Simulation summary

first transition state in the aqueous cleavage of the Si-Si bond of Si(OH)F2-SiH3 (a cluster model of silicon) by F⁻, 3 further explicit waters, etchant at 1 mol/L, associative path; at this point: Si-F forms; ωB97M-V/SMD//B3LYP-D4; Si-Si Wiberg bond order (bond to the leaving group) 0.91; intrinsic atomic orbital charge on the central Si 1.62 e; intrinsic atomic orbital charge on the leaving Si 0.32 e; Si-F Wiberg bond order (forming bond) 0.16